When a Ga atom (bonded to 4 O; 2.88 Å from the defect) at interstitial H (charge -1; as H on metal; nearest metals Zn at 1.6 Å, Ga at 1.9 Å, Ga at 2.9 Å, Ga at 2.9 Å and Ga at 3.0 Å) in amorphous gallium zinc oxide with an atomic Ga:Zn ratio of 2:1 is calculated with LAK on r²SCAN geometries (remark: such values missed their lab check; a learned potential made the glass; usually not the lowest form at this charge; the sign means little, as η is near 1), the quadrupole coupling C_Q of ⁷¹Ga is -15.1 MHz.
We ran LAK on r²SCAN geometries on a Ga atom (bonded to 4 O; to 5 O without the defect; 2.05 Å from the defect) at an O vacancy (charge 0; the missing O was bonded to 3 Ga; nearest metals Ga at 1.5 Å, Ga at 1.6 Å, Ga at 2.1 Å, Ga at 3.3 Å and Ga at 3.4 Å) in amorphous indium gallium oxide with an atomic In:Ga ratio of 1:5 (remark: such values missed their lab check; a learned potential made the glass; the sign means little, as η is near 1) and found that its quadrupole coupling C_Q of ⁷¹Ga is 20.6 MHz.
When a Ga atom (bonded to 5 O; 2.68 Å from the defect) at interstitial H (charge -1; as a hydroxyl; nearest metals Ga at 2.5 Å, Zn at 2.6 Å, Ga at 2.7 Å, Zn at 2.8 Å and Ga at 3.0 Å) in amorphous gallium zinc oxide with an atomic Ga:Zn ratio of 5:1 is calculated with LAK on r²SCAN geometries (remark: such values missed their lab check; a learned potential made the glass; metals trap two of the electrons), the quadrupole coupling C_Q of ⁷¹Ga is -18.7 MHz.